Computed values

Q: What does PBE give for ordered Zr₀.₅Ti₀.₅GeSi in C2?
A: The D(E) averaged from about 0.2 eV below to about 0.2 eV above E_F is 0.361 states/eV per atom.

Q: What does r²SCAN give for SnGe₄Si in P3m1 (remark: doubtful)?
A: The D(E) averaged from about 0.2 eV below to about 0.2 eV above E_F is 0.021 states/eV per atom.

Q: What does PBE+D3 give for MgAg₂Al (110) in Fm3̄m (6.9 Å film)?
A: The D(E) averaged from about 0.2 eV below to about 0.2 eV above E_F is 0.341 states/eV per atom.

Task: estimate the rev-vdW-DF2 result for rock-salt indium phosphide (110) (9.7 Å film).
Answer: D(E) averaged from about 0.2 eV below to about 0.2 eV above E_F 0.551 states/eV per atom

Task: estimate the LDA result for a sheet of NbMoS₄ in C2/m (2 layers).
Answer: D(E) averaged from about 0.2 eV below to about 0.2 eV above E_F 0.526 states/eV per atom

Q: What does PW91 give for a (112̄0) slab of SrSi₂ (strontium disilicide) in R3̄m (7.8 Å film)?
A: The D(E) averaged from about 0.2 eV below to about 0.2 eV above E_F is 0.489 states/eV per atom.

Q: What does rev-vdW-DF2 give for a sheet of 3R-niobium disulfide (4 layers)?
A: The D(E) averaged from about 0.2 eV below to about 0.2 eV above E_F is 0.853 states/eV per atom.

Task: estimate the PBE result for Hf₂TiC₃ (001) in Immm (9.6 Å film).
Answer: D(E) averaged from about 0.2 eV below to about 0.2 eV above E_F 0.249 states/eV per atom

Task: estimate the PBEsol+D3(BJ) result for the (110) surface of Au in Fm-3m (13.0 Å film).
Answer: D(E) averaged from about 0.2 eV below to about 0.2 eV above E_F 0.278 states/eV per atom

Task: estimate the r²SCAN result for PdNiSi₂ (010) in Pmn2₁ (5.4 Å film).
Answer: D(E) averaged from about 0.2 eV below to about 0.2 eV above E_F 0.715 states/eV per atom

Q: What does WC give for ε-Ag₃Sn (100) (9.6 Å film)?
A: The D(E) averaged from about 0.2 eV below to about 0.2 eV above E_F is 0.268 states/eV per atom.

Q: What does PBE give for the (10-10) surface of PdTe2 in P-3m1 (10.6 Å film) (remark: doubtful)?
A: The D(E) averaged from about 0.2 eV below to about 0.2 eV above E_F is 0.320 states/eV per atom.

Task: estimate the PBEsol result for the (110) surface of Cr2In in I4/mmm (10.6 Å film).
Answer: D(E) averaged from about 0.2 eV below to about 0.2 eV above E_F 0.993 states/eV per atom

Q: What does PBEsol give for the (11-20) surface of HfZrCN in R3m (9.7 Å film)?
A: The D(E) averaged from about 0.2 eV below to about 0.2 eV above E_F is 0.378 states/eV per atom.

Task: estimate the PBE result for a (001) slab of FeB (iron monoboride) in Cmcm (8.9 Å film).
Answer: D(E) averaged from about 0.2 eV below to about 0.2 eV above E_F 0.775 states/eV per atom, spin polarisation of the electronic states near the Fermi level -56.44 % and highest spin moment of any atom 1.663 μB

Task: estimate the PBEsol+U result for WTiO₄ (100) in I4̄m2 (5.9 Å film).
Answer: D(E) averaged from about 0.2 eV below to about 0.2 eV above E_F 0.412 states/eV per atom